DFT results

[DFT-PBEsol] Mg2Zn2STe3 (Pmm2): reciprocal of the direction-averaged inverse hole effective mass = 0.477 mₑ
[DFT-PBEsol] HfWO5 (C2), +3.6% biaxial strain in the (100) plane, other dimensions held (remark: doubtful): reciprocal of the direction-averaged inverse hole effective mass = 2.855 mₑ